DFT (PBEsol) run on Pd2AlGa [P4/mmm] finished: mean atomic volume = 14.2 Å3/atom
MS0 run on CaZnHf2O6 [Imm2] finished: mean atomic volume = 12.2 Å3/atom
r2SCAN meta-GGA run on L12-ordered Pt3Cu finished: mean atomic volume = 14.4 Å3/atom
DFT-LDA run on Zn3S2Te [I-4m2] finished: mean atomic volume = 21.7 Å3/atom
r2SCAN meta-GGA run on Au3AsTe4 [I-42m] finished: mean atomic volume = 30.7 Å3/atom
DFT (PBEsol) run on In2ZnSiTe4 [I-42m] finished: mean atomic volume = 28.1 Å3/atom
DFT-LDA run on HfRuNiAl [F-43m] finished: mean atomic volume = 14.0 Å3/atom
r2SCAN meta-GGA run on Mg3InGaO6 [R3m] finished: mean atomic volume = 11.7 Å3/atom
DFT (PBEsol) run on Mg2ZnC3N6 [C2/m] (remark: doubtful: it relaxed to a cell whose proportions differ from the given one's by over 8%) finished: mean atomic volume = 10.7 Å3/atom
r2SCAN+rVV10 run on CrSnO2 [P63/mmc] finished: mean atomic volume = 13.1 Å3/atom
DFT-LDA run on Li2PtH4 [I4/mmm] finished: mean atomic volume = 8.8 Å3/atom
vdW-DF2 run on NiCu [P-6m2] finished: mean atomic volume = 12.4 Å3/atom
r2SCAN+SOC run on Hf2In2N [R-3m] finished: mean atomic volume = 18.6 Å3/atom
DFT (PBEsol) run on Cd3Hg2STe4 [R3m] finished: mean atomic volume = 32.3 Å3/atom
SevenNet-l3i5 (machine-learned potential) run on CaAs2 [P21/m] finished: mean atomic volume = 23.6 Å3/atom
r2SCAN meta-GGA run on Ga4Se2Te3S [P1] finished: mean atomic volume = 28.4 Å3/atom
PET-OMAD-S (machine-learned potential) run on GaAl5As6 [C222] finished: mean atomic volume = 22.9 Å3/atom
DFT (PBEsol) run on ScWN3 [P21/m] finished: mean atomic volume = 13.7 Å3/atom
DFT (PBEsol) run on CoNi2RhAl4 [Pmmm] finished: mean atomic volume = 12.0 Å3/atom
DFT (PBEsol) run on B4NP2As [R3m] finished: mean atomic volume = 10.7 Å3/atom
HISS run on TlGa3Al2N6 [P3m1] finished: mean atomic volume = 11.7 Å3/atom
r2SCAN+SOC run on Hg3CdSe2Te2 [R3m] finished: mean atomic volume = 32.1 Å3/atom
r2SCAN meta-GGA run on Hf2TaN3 [C2/m] finished: mean atomic volume = 11.3 Å3/atom
r2SCAN meta-GGA run on YNbSe4 [C2/c], (010) plane strained biaxially by -1% finished: mean atomic volume = 24.7 Å3/atom